Simulation summary

Al interstitial in a-GeSe, most stable site in each amorphous cell, cell-averaged by r2SCAN (remark: not checked against measurements; a learned potential made the glass) → (+3/+1) charge transition level above the VBM 0.00 eV
MoO₂Cl₂/TiO₂-terminated tetragonal SrTiO₃(001) (clean), molecular adsorption, coverage 0.83 nm⁻² by ωB97M-V//r²SCAN+rVV10 (remark: not checked against measurements; the real surface's reconstruction is left out; at best metastable, as a reacted form is lower in r2SCAN+rVV10) → E_ads (negative for stable adsorption) -2.77 eV